First-principles data

Q: What does HSE06 ΔSCF on r2SCAN geometries give for the (Ga(Zr)–Si(Zr)) defect complex in monoclinic zirconium oxide in #14 (charge -1, atom: O with 1 Si at 1.66 Å, 1 Ga at 2.03 Å and 1 Zr at 2.15 Å, 1.7 Å from the defect) (remark: such values missed their lab check)?
A: The O 1s XPS chemical shift vs. the equivalent site in the defect-free crystal is 0.73 eV and the ΔEB(O 1s) relative to the perfect-crystal O site average is 0.48 eV.